DFT results

monoclinic Sn2Zr3Se8 (C2/m), (110)-oriented surface, 6.7 Å thin film / HSE06 / specific surface energy: 0.3 J m-2
HfFeRhAl (F-43m), (110) surface, 6.5 Å film / r²SCAN (remark: doubtful: it includes the strain energy of another functional's geometry) / specific surface energy: 2.2 J m-2
ScSeS (P21), (100) surface, 11.0 Å film / PBEsol (remark: doubtful: differences from other cells or methods may come from unequal k-meshes, smearings or other settings) / specific surface energy: 0.6 J m-2
α-NdB3O6, (100)-oriented surface, 7.9 Å thin film / BEEF-vdW (remark: doubtful: it includes the strain energy of another functional's geometry) / specific surface energy: 1.1 J m-2